{"compound": "Ba4CaO15Zr5", "space_group": "P4/mmm", "method": "G0W0@r2SCAN, with spin-orbit coupling where it matters, averaged at 300 K, over all directions", "average electron effective mass me* from G0W0 [m0]": 0.685}
{"compound": "GeSe2", "space_group": "Fdd2", "system": "start: r²SCAN, carriers: electrons", "method": "G0W0@r2SCAN, with spin-orbit coupling where it matters, averaged at 300 K, over all directions", "average electron effective mass me* from G0W0 [m0]": 1.89}